Calculated properties

| crystal | space group | case | method | remark | result | expt. |
|---|---|---|---|---|---|---|
| CaPbTi2O6 | I-42m | - | MS2 | doubtful | average electron effective mass 0.86 mₑ | - |
| ordered Ta0.5Nb0.5C | #8 | - | DFT-PBE | - | volume 11.2 Å³/atom | - |
| GeSb2Se4 | - | 2D slab | DFT-PBE | doubtful | work function 5.65 eV | - |
| AlScInN3 | #15 | ordered C2 structure with 71% unlike-atom pairs | DFT-PBEsol | - | ΔE relative to the Imm2 configuration -4.325 meV per atom | - |
| ordered In0.5Ga0.5N | #156 | ordered P3m1 structure with 50% unlike-atom pairs | DFT-PBE | doubtful: it includes the strain energy of another functional's geometry | energy per atom referenced to the P3m1-ordered phase with 25% unlike pairs 1.832 meV per atom | - |
| VTi3Si4 | Pmmm | - | PET-OMat-S (machine-learned potential) | - | lowest zone-center optical phonon frequency (negative if imaginary) -49.89 cm⁻¹ | - |
| AlPt3 | #221 | - | SCAN | - | near-Fermi-level density of states (DOS, window half-width ≈ 0.4 eV) 0.487 states/eV per atom | - |
| TaMo2N3 | #164 | external pressure of 9 GPa | DFT-PBEsol | - | volume 9.9 Å³/atom | - |
| MgFeO3 | #148 | - | DFT-HSE06 | - | maximum atom-resolved spin moment 2.019 μ_B | - |
| In4P2AsSb | Pm | - | PET-OMat-S (machine-learned potential) | - | ΔEf -0.16 eV atom⁻¹ | - |
| Y2ScGaAlN5 | #8 | uniaxial [100] strain of -1.5% | DFT-PBEsol | - | maximum first-shell Ga–neighbour separation r_max 2.199 angstrom; average strain perpendicular to the loading direction 0.387 % | - |
| ScB2N3 | #38 | - | rVV10 | - | ΔEf -0.88 eV atom⁻¹ | - |
| IrCoSi | #6 | - | r2SCAN+rVV10 | - | near-Fermi-level density of states (DOS, window half-width ≈ 0.4 eV) 0.537 states/eV per atom; spin polarization near the Fermi level -30.19 %; maximum atom-resolved spin moment 1.715 μ_B | - |
| SrCuOTe | #63 | - | DFT-PBEsol | - | volumetric mass density 5.492 g/cm³; ⟨dNN⟩ 2.127 angstrom; lattice constant a 3.874 angstrom; cell parameter along the b axis 19.05 angstrom; cell length c 4.831 angstrom; mean first-shell distance at the Te site 2.479 angstrom | - |
| ordered Hf0.5Ti0.5Ta0.5Nb0.5O4 | #35 | - | DFT-PBE | - | ΔEf -2.93 eV atom⁻¹ | - |
| LaPt5 | #191 | uniaxial [1-100] strain of +0.8% | optB88-vdW | - | computed band gap 0.00 eV | unstrained LaPt5 (CaCu5 type, P6/mmm): band gap 0 eV (a metal, no gap) |
| TiZr2NbSi8 | #25 | - | MACE-MPA-0 (machine-learned potential) | - | volume 15.7 Å³/atom | - |
| Sr2HfZrO6 | P4/mmm | - | LAK | - | volume 14.3 Å³/atom | - |
| Nb2CN | P3m1 | -3% uniaxial strain along [1-100], other dimensions held | DFT-PBE | - | near-Fermi-level density of states (DOS, window half-width ≈ 0.2 eV) 0.643 states/eV per atom; strain energy per atom 8.902 meV per atom; σ_uniaxial (tensile > 0) -7.309 GPa | - |
| RhAl | #194 | - | DFT-PBEsol | - | ρλ product along [001] 5.717 10⁻¹⁶ Ω m² | - |
| Cs2NaCoF6 | #225 | uniaxial [111] strain of -1% | PET-OMat-S (machine-learned potential) | - | volume 16.8 Å³/atom | - |
| Sc5PtSb3 | #193 | lattice fixed to that of Sc5NiSb3 | DFT-PBE | - | ⟨dNN⟩ 2.857 angstrom; average Pt-site bond length (6 nearest neighbors) 2.714 angstrom | - |
| ordered Ta0.75Nb0.25C | #12 | uniaxial [010] strain of -0.8% | DFT-r2SCAN | - | near-Fermi-level density of states (DOS, window half-width ≈ 0.2 eV) 0.326 states/eV per atom; strain energy per atom 1.222 meV per atom; σ_uniaxial (tensile > 0) -4.293 GPa | - |
| Zr3SSe3Te2 | - | sheet | optB88-vdW | doubtful | work function 5.18 eV | - |
| Nb3CrN4 | Imm2 | -0.5% biaxial strain in the (010) plane | RPBE | doubtful: it includes the strain energy of another functional's geometry | strain energy per atom 7.844 meV per atom | - |
| L12 Pt3Sn | #221 | -2.25% (110) biaxial strain, out-of-plane dimension fixed | PET-OMAD-S (machine-learned potential) | - | lowest zone-center optical phonon frequency (negative if imaginary) 98.79 cm⁻¹ | - |
| ordered W0.5Mo0.5S1.5Se0.5 | #156 | - | PBE+D3(BJ) | - | computed minimum vertical band gap 1.116 eV | - |
| ordered Sn0.25Si0.75O2 | #42 | - | HSE06@PBE | - | computed minimum vertical band gap 5.261 eV | - |
| K2ZnZrSe4 | #216 | - | DFT-PBE | - | volumetric mass density 2.557 g/cm³; ⟨dNN⟩ 2.976 angstrom; lattice constant a 11.27 angstrom; average Se-site bond length (2 nearest neighbors) 2.439 angstrom | - |
| Mo3Si5C8 | #156 | - | DFT-PBEsol | - | computed band gap 0.00 eV | - |
| beta-Mg3As2 | - | +2% isotropic strain within the (10-10) plane | DFT-PBEsol | - | mh* (harmonic average over directions) 0.161 mₑ; strain energy per atom 4.325 meV per atom; average in-plane stress (tensile positive) 1.624 GPa | - |
| CdSnBr6 | #146 | - | PET-OMAD-S+D3(BJ) (machine-learned potential) | - | K0 17 GPa | - |